Computed values

compound & method & remark & result \\
\hline
one He atom on free-standing monolayer 1H-MoS2 with a hole of one ring (three Mo and three S columns) & HSE06-D3(BJ) on r2SCAN+rVV10 geometries & r2SCAN+rVV10 missed its lab check on the few such cases measured; the empty sheet may be in a higher spin state; partly strain, at r2SCAN+rVV10's lattice constant; only a gas that has settled in a well meets a barrier & energy at the top of the permeation barrier, measured from the gas-phase level -0.031 eV \\
one O2 molecule on free-standing graphene with a divacancy & rev-vdW-DF2 on r2SCAN+rVV10 geometries & r2SCAN+rVV10 missed its lab check on the few such cases measured; bonds of the sheet break open; one such state, which may not be the lowest & dissociative chemisorption energy with respect to the gas-phase reference -7.78 eV \\